DFT results

NiSi [#62], Al_Si, chemical-potential range limited by precipitation of the pure elements or by vacancies forming spontaneously, without other compounds as competing phases / RPBE on r²SCAN geometries (remark: not checked against measurements) / solution energy (Ni-rich, Al from bulk Al) -1.11 eV / solution energy (Si-rich, Al from bulk Al) -0.18 eV
amorphous InGaZnO4 of low density (5.24 g/cm³), O atom (bonded to 2 In, 1 Ga and 1 Zn at 1.88 to 2.32 Å), defect-free, quenched sample 3 / r²SCAN with semicore states (remark: such values missed their lab check; a learned potential made the glass) / quadrupole coupling C_Q of ¹⁷O -3.13 MHz
Si at the Σ9 (221)[1-10] symmetric tilt grain boundary in fcc Ir, one solute atom per 0.89 nm² / GGA-PBEsol (remark: the same calculation in r2SCAN missed its lab check) / segregation energy from a substitutional site in bulk Ir (negative if bound) (most stable site) -0.59 eV
gaseous GeMe2(tBu)⁺, singlet, cation of: (tert-butyl)dimethylgermanium / ωB97X-D3(BJ) / shortest Ge-C distance (center to ligand) 1.913 Å / longest Ge-C distance (center to ligand) 1.939 Å / smallest C-Ge-C angle 119 degrees / largest C-Ge-C angle 121 degrees
pair of neutral Sc and Hg atoms in vacuum, energies in the center-of-mass system, classical scattering by the repulsive branch of the lowest state identified / scalar-relativistic LDA (remark: not checked against measurements) / momentum-transfer cross section (at 100 eV) 4.57 Å² / momentum-transfer cross section (at 300 eV) 2.84 Å² / momentum-transfer cross section (at 1000 eV) 1.57 Å² / momentum-transfer cross section (at 3000 eV) 0.836 Å²
one Y atom on freestanding graphene with a single C vacancy surrounded by 3 substitutional N atoms in place of its rim atoms, at the saddle point for penetration through the sheet / r²SCAN+rVV10 (remark: the highest hop lies on one face, not in the crossing) / deformation energy of the sheet 6.73 eV
NiAl [#221], Ge_Ni / r²SCAN (remark: not checked against measurements) / formation energy relative to that of Ge's most stable site (extreme Ni-rich limit, where a native defect costs no energy) 2.55 eV / formation energy relative to that of Ge's most stable site (extreme Al-rich limit, where a native defect costs no energy) 0.50 eV / formation energy relative to that of Ge's most stable site (chemical potentials midway between their two extremes) 1.53 eV
rutile TiO2, (111) film clamped to the lattice of MoO2, space group C2/c, the ideal rutile cell's axes a ≤ b, single domain at 0 K and fixed strain / GGA-PBEsol (remark: the same calculation in r2SCAN+rVV10 missed its lab check; undoped rutile TiO2 comes out much too soft) / lowest principal static permittivity 52.0 / middle principal static permittivity 105 / highest principal static permittivity 178
Rh [#225], randomly placed Al atoms on Rh sites, defect-to-lattice-site ratio 2.9:100, frozen ions, orientationally averaged / r²SCAN + Kubo-Greenwood on PBEsol geometries (remark: not checked against measurements) / residual resistivity 9.4 μΩ cm / residual resistivity per defect concentration 3.3 μΩ cm per % of sites
CH3C on Si/Ti-terminated Ti5Si3(0001) / rev-vdW-DF2 (remark: the program warned about an electronic state) / shortest bond from adsorbate C to surface Ti 1.98 Å / shortest bond from adsorbate C to surface Si 2.21 Å / shortest bond from adsorbate H to surface Ti 2.09 Å / C-C bond length within the adsorbate 1.50 Å / longest C-H bond length within the adsorbate 1.15 Å
initially clean Cu(110) after adsorption of 11.2 O atoms per nm², reaction 1/2 O2(g) → O(surface), simulation cell with a 0.72 nm² cross-section parallel to the surface / rev-vdW-DF2//r²SCAN+rVV10 (remark: r2SCAN+rVV10 missed its lab check; a rebuilt layer, which a real surface needn't reach; r2SCAN+rVV10's magnetism here may be an artefact) / mean reaction energy (from zero up to this coverage) -1.69 eV / mean reaction energy (from 8.4 per nm² up to this coverage) -1.13 eV
pair of neutral V and Zn atoms in vacuum, energies in the center-of-mass system, classical scattering by the repulsive branch of the lowest state identified / scalar-relativistic PBE0 (remark: not checked against measurements) / momentum-transfer cross section (at 100 eV) 3.45 Å² / momentum-transfer cross section (at 300 eV) 2.05 Å² / momentum-transfer cross section (at 1000 eV) 1.06 Å² / momentum-transfer cross section (at 3000 eV) 0.553 Å²